## C1 Nb1 W1 (space group #129), Zr(Nb), sublattice concentration 1/8
SCAN results
remark: doubtful: it includes the strain energy of another functional's geometry
substitution energy: -1.18 eV

## SnCuO2 (space group P4mm), Al substituting for Cu, 1 in 8
SevenNet-0 (machine-learned potential) results
remark: doubtful: it includes the strain energy of another functional's geometry
substitution energy: -3.96 eV

## In2PAs (space group C222), Si substituting for As, under +1% of biaxial strain in the (110) plane ({100} on the underlying cubic axes), 1 in 8
GGA-PBE results
remark: doubtful
substitution energy: 1.53 eV

## Ge11Si3 (space group P1), In substituting for Ge (site 6 of 11), 1 in 22
WC results
remark: doubtful: it includes the strain energy of another functional's geometry
substitution energy: 0.61 eV

## Mo1 Se2 Te2 W1 (space group #156), Bi(W), biaxial ε_∥ = +2.25% on (0001), doping level 1/4
GGA-PBEsol results
remark: doubtful: it includes the strain energy of another functional's geometry
substitution energy: 3.45 eV

## Y3Ti3Al2C2 (space group Cmm2), In substituting for Al (12-fold site), 1 in 6
PET-OMat-S (machine-learned potential) results
substitution energy: -0.19 eV

## Ge1 Si3 Ta2 Ti2 (space group #6), As(Ge), sublattice concentration 1/4
GGA-PBE results
substitution energy: -0.13 eV

## Al3 Ga2 In1 N6 (space group #1), Mn(Al) (site 2 of 3), sublattice concentration 1/9
r2SCAN+rVV10 results
remark: doubtful: it includes the strain energy of another functional's geometry
substitution energy: 3.14 eV

## wurtzite BAs, S(As), biaxial ε_∥ = -2% on (0001), doping level 1/18
GGA-PBEsol results
remark: doubtful: it includes the strain energy of another functional's geometry
substitution energy: 1.24 eV

## Ga2Al2NP3 (space group C2), Si substituting for N, 1 in 4
MACE-MPA-0+D3(BJ) (machine-learned potential) results
substitution energy: 2.75 eV

## rock-salt PbTe (space group Fm-3m), In substituting for Pb, 1 in 16
GGA-PBEsol results
remark: doubtful
substitution energy: 0.48 eV

## Cd2 Se2 Sn1 Te1 (space group #156), As(Se) (next to 3 Cd and 3 Sn), sublattice concentration 1/8
PBEsol+D3 results
remark: doubtful: it includes the strain energy of another functional's geometry
substitution energy: 0.83 eV